Calculated properties

r2SCAN meta-GGA run on Hf5Ru6Ga (Immm) finished: wavelength of the dip in R(λ) = 460 nm, dip reflectivity R_dip = 46 %
r2SCAN meta-GGA run on Zr5Ru4Rh (P4/mmm) finished: wavelength of the dip in R(λ) = 440 nm, dip reflectivity R_dip = 46 %